DFT results

half-Heusler HfPdSn in F-43m, +1.2% (111) biaxial strain
functional: GLLB-SC
computed smallest direct gap: 1.215 eV

LiCdSb in P63mc
functional: WC
remark: doubtful: the gap is so narrow that the bands may be crossed or inverted
computed smallest direct gap: 0.194 eV